Computed values

| compound | symmetry | theory | calculated band gap [eV] |
|---|---|---|---|
| BeTeO4 | I-4, #82 | HSE06 | 4.91 |